Calculated properties

At the LC-ωPBE-D3(BJ)/SMD//B3LYP-D4 level, H₃PO₄ attack on a WO₂(OH)-OWO₂OH cluster representing WO₃ with W–O bond rupture in aqueous medium (with 3 extra explicit water molecules and 1 M etchant, route where the new group first attaches to the metal) (remark: this method missed its lab check; the change with temperature is unreliable; rough, as its top isn't a saddle; the metal has fewer neighbors than in many solids, so may react far more easily than its film; the metal may hold too few waters; ωB97M-V's barriers on metals are below measured ones; forms with a further bridge, which can be much lower, were left out) shows a decadic logarithm of the Eyring–Polanyi rate per bond in s⁻¹ at 80 °C with etchant at 1 mol dm⁻³ of 7.5 and a decadic logarithm of the Eyring–Polanyi rate per bond in s⁻¹ at 160 °C with etchant at 1 mol dm⁻³ of 8.5. At the PBE0-D3(BJ)/SMD//B3LYP-D4 level, Si-C bond breaking in the Si(CH₂SiH₃)F₂-CH₂SiH₃ model cluster for SiC or SiCO (etch species: HF₂⁻, solvent: water) (extra explicit waters: 3, etchant: 1 M, mechanism: associative) (remark: this method missed its lab check; the change with temperature is unreliable) shows a decadic logarithm of the Eyring–Polanyi rate per bond in s⁻¹ at 80 °C with etchant at 1 mol dm⁻³ of -10.1. At the LC-ωPBE-D3(BJ)/SMD//B3LYP-D4 level, the attack of H₃PO₄(aq) that breaks the Si–N bond of Si(NH₂)F₂-NH₂ (a cluster representing silicon nitride) (extra explicit waters: 3, etchant: 1 M, mechanism: associative) (remark: this method missed its lab check; the change with temperature is unreliable; ωB97M-V's Si-N barriers are far below those from measured etch rates) shows a decadic logarithm of the Eyring–Polanyi rate per bond in s⁻¹ at 80 °C with etchant at 1 mol dm⁻³ of 3.9 and a decadic logarithm of the Eyring–Polanyi rate per bond in s⁻¹ at 160 °C with etchant at 1 mol dm⁻³ of 5.8. According to ωB97M-V/C-PCM//B3LYP-D4, Si nitride Si-N bond cleavage by H₂PO₄⁻ (Si(OH)₃-N(SiH₃)₂ cluster, aqueous phase) (extra explicit waters: 3, etchant: 1 M, mechanism: associative) (remark: this method missed its lab check; the change with temperature is unreliable; ωB97M-V's Si-N barriers are far below those from measured etch rates) has a decadic logarithm of the Eyring–Polanyi rate per bond in s⁻¹ at 80 °C with etchant at 1 mol dm⁻³ of 1.7 and a decadic logarithm of the Eyring–Polanyi rate per bond in s⁻¹ at 160 °C with etchant at 1 mol dm⁻³ of 1.8. At the PBE0-D3(BJ)/SMD//B3LYP-D4 level, the aqueous reaction Si(OSiH₃)₂(OH)-CH₃ + H2O (Si–C cleavage, low-k organosilicate cluster model) (associative mechanism, in pure water, 3 extra water molecules treated explicitly) (remark: this method missed its lab check; the change with temperature is unreliable) shows a log10(k_Eyring/s⁻¹) per bond at 80 °C in pure water of -18.3 and a log10(k_Eyring/s⁻¹) per bond at 160 °C in pure water of -14.4. According to ωB97M-V/C-PCM//B3LYP-D4, Si–H bond cleavage in Si(OH)₂F-H by H2O in aqueous solution (associative mechanism, in pure water, 3 extra water molecules treated explicitly) (remark: this method missed its lab check; the change with temperature is unreliable) has a log10(k_Eyring/s⁻¹) per bond at 80 °C in pure water of -1.7 and a log10(k_Eyring/s⁻¹) per bond at 160 °C in pure water of -0.6. At the ωB97M-V/C-PCM//B3LYP-D4 level, the aqueous reaction of water with the SiGe model cluster Si(OH)₃-GeH₃ that breaks the Si–Ge bond (associative mechanism, in pure water, 3 extra water molecules treated explicitly) (remark: this method missed its lab check; the change with temperature is unreliable; ωB97M-V's barriers for Ge and SiGe are far above those from measured etch rates) shows a log10(k_Eyring/s⁻¹) per bond at 80 °C in pure water of -1.1 and a log10(k_Eyring/s⁻¹) per bond at 160 °C in pure water of -0.2. According to DLPNO-CCSD(T)/CBS//B3LYP-D4 plus ωB97M-V/SMD solvation, the aqueous cleavage of the Si-O bond of Si(OH)2-O in the ring Si(OH)2O(SiH2O) (a cluster model of strained SiO2) by HF with H3O⁺ (3 more waters included explicitly, 1 mol dm⁻³ etchant with its components already associated, proceeds associatively) (remark: this method missed its lab check; the change with temperature is unreliable) has a log10 of the Eyring rate constant per bond (s⁻¹) at 80 °C and 1 M preassociated etchant of 5.0.